Simulation summary

According to G0W0@r2SCAN, before the exciton, Ba$_{3}$Sr$_{4}$O$_{7}$ in Immm has a one-shot GW bandgap before subtracting the exciton binding energy of 4.48 eV. At the r2SCAN level, Tm7TiTa8C16 in P-1 shows a formation enthalpy of -0.74 eV per atom. According to r2SCAN, laihunite (Fe$_{3}$Si$_{2}$O$_{8}$) has a rigidity modulus of 67 GPa and a Young's modulus (Y) of 172 GPa. At the r2SCAN level, BaMg$_{2}$Ag$_{9}$ in I4$_{1}$/amd shows a V/N of 20.4 Å^3/atom.